Computed values

With PBEsol on HSE06 geometries, we obtain for La replacing Hf (La_Hf) in monoclinic hafnium oxide (space group P21/c) (charge +2, spin 3/2, about C1 symmetry, nucleus: Hf with 7 O at 2.00 to 2.31 Å, 7.45 Å from the atom with the most spin) (remark: a lower, rearranged state exists; the isotropic part lacks core polarization) an isotropic ¹⁷⁷Hf hyperfine coupling a of -5.22 MHz and an axial ¹⁷⁷Hf hyperfine coupling b (A∥ = a + 2b) of 0.46 MHz.